At the LAK on r2SCAN geometries level, an O atom (bonded to 3 In and 1 Ga at 1.85 to 2.40 Å) in amorphous 5:1:3 indium-gallium-zinc oxide (quenched structure 1, no defects) (remark: such values missed their lab check; a learned potential made the glass) shows an oxygen-17 quadrupolar coupling C_Q of 2.44 MHz. At the transition-state theory on r2SCAN+rVV10 level, one N2 molecule in a-C:H (36 at.% H, C96H54) (at the bottleneck of a single glass model, 25-ring of C atoms, centered 1.52 Å from the nearest atom of the undeformed glass, closest gas–glass pair N–H at 2.10 Å) (remark: not checked against measurements; the glass is a bond-switching model; for the intact gas, which may also react with the glass; uncertain by an order of magnitude or more; a real film may be far more permeable) shows a common logarithm of that cell's permeation coefficient in mol/(m s Pa) for a dilute gas at 25 °C of -47.0, a common logarithm of that cell's permeation coefficient in mol/(m s Pa) for a dilute gas at 200 °C of -35.3 and a common logarithm of that cell's permeation coefficient in mol/(m s Pa) for a dilute gas at 400 °C of -29.2. At the harmonic transition-state theory on RPBE//rev-vdW-DF2 level, the dissociation of adsorbed Ru(OH) into adsorbed RuO and H on Ru(10-11) (remark: a much lower path may exist) shows a log10 k_fwd (s⁻¹) at 200 °C of -4.1, a log10 k_fwd (s⁻¹) at 300 °C of -1.4, a log10 k_fwd (s⁻¹) at 400 °C of 0.5 and a common logarithm of the rate constant of the back reaction in s⁻¹ per site, at 300 °C and unit coverages of 1.1. At the r2SCAN-D4/SMD//B3LYP-D4 level, HF-mediated Ge–O cleavage of GeF3-OSiH3 in water (cluster model for the oxide of SiGe) (3 additional explicit water molecules, 1 M etchant, associative mechanism, second alternative to the lowest pathway found) (remark: this method missed its lab check; rough, as a constrained structure stands in for a saddle) shows a Gibbs energy of activation at 25 °C taken as the largest increase from the reactants or any preceding minimum of 42.1 kJ/mol. At the transition-state theory with Eckart tunneling on PW6B95-D3(BJ)//ωB97X-D3(BJ) level, the gas-phase abstraction ZrCl4 + SiCl3 → ZrCl3 + SiCl4 (remark: not checked against measurements) shows a base-10 logarithm of the limiting high-pressure rate constant k∞ in cm³ molecule⁻¹ s⁻¹ at 100 °C of -17.0, a base-10 logarithm of the limiting high-pressure rate constant k∞ in cm³ molecule⁻¹ s⁻¹ at 200 °C of -16.5, a base-10 logarithm of the limiting high-pressure rate constant k∞ in cm³ molecule⁻¹ s⁻¹ at 300 °C of -16.2 and a base-10 logarithm of the limiting high-pressure rate constant k∞ in cm³ molecule⁻¹ s⁻¹ at 400 °C of -16.0. According to DD-PBE0 on HSE06 geometries, Sn on Si's site next to interstitial Si in diamond cubic Si (Fd-3m) (charge +1, spin 1/2, about Cs symmetry) (remark: this charge is never the stable one) has a total silicon spin population of 0.98 electrons and a total tin spin population of 0.01 electrons. At the DFT (r2SCAN) level, a Si dangling bond backed by two C and one N near the nitrided SiO2/4H-SiC(11-20) interface (0.6 Å into the 4H-SiC from interface 2, total charge +1, reaction: Si-H + H in a bond of the channel → bare Si + H2) (remark: one path at one site in one model; the bonds that change differ from those named; only H's modes are counted; the same calculation in HSE06 missed its lab check) shows a ΔZPE of the forward barrier for H of -0.112 eV, a zero-point correction to the forward migration or reaction barrier for ²H of -0.079 eV, a ZPE correction to the reverse activation energy (H) of -0.007 eV, a zero-point vibrational energy correction to the reverse activation barrier, deuterium isotope of -0.005 eV, a change in reaction energy due to zero-point energy, for hydrogen of -0.104 eV and a change in reaction energy due to zero-point energy, deuterated of -0.074 eV. According to LAK on r2SCAN geometries, a Ga atom (neighbours O at 1.80, 1.80 and 1.92 Å; nearest metal Ga at 2.80 Å; 1.65 Å from the defect) with the most spin in its sphere at an O vacancy holding one H (charge 0; as H on metal; the missing O was bonded to 2 Ga and 1 Zn; nearest metals Ga at 1.6 Å, Ga at 1.8 Å, Zn at 2.1 Å, Ga at 3.2 Å and Ga at 3.3 Å) in amorphous gallium zinc oxide with an atomic Ga:Zn ratio of 2:1 (remark: not checked against measurements; a learned potential made the glass; the isotropic part lacks core polarization; this form is never the stable one in HSE06) has an isotropic hyperfine parameter for ⁶⁹Ga of 1044 MHz, a smallest-magnitude principal component of the ⁶⁹Ga HFC tensor of 974 MHz, an intermediate-magnitude ⁶⁹Ga A-tensor principal component of 976 MHz and a principal ⁶⁹Ga HFCC (largest in magnitude) of 1181 MHz.